[rev-vdW-DF2] PtSnS2Se2 (Pm): Sn-site bond length averaged over the 6 nearest neighbours = 2.693 angstrom
[r²SCAN+rVV10] Mo2SnS8 (C2/m): Sn-site bond length averaged over the 6 nearest neighbours = 2.640 angstrom
[r²SCAN+rVV10] TiSnSe3Te (Cm): Sn-site bond length averaged over the 6 nearest neighbours = 2.756 angstrom
[r²SCAN] Sn7S2Se2Te3 (C2/m): Sn-site bond length averaged over the 6 nearest neighbours = 3.068 angstrom
[HSE06+D3] Pt2SnS2Se4 (Cm): Sn-site bond length averaged over the 6 nearest neighbours = 2.613 angstrom
[HSE06+D3] SnHf4SSe9 (Cm): Sn-site bond length averaged over the 6 nearest neighbours = 2.655 angstrom
[rev-vdW-DF2] VSnNbS6 (Cm): Sn-site bond length averaged over the 6 nearest neighbours = 2.665 angstrom
[r²SCAN] ordered SnS0.75Te0.25 (C2/m): Sn-site bond length averaged over the 6 nearest neighbours = 2.984 angstrom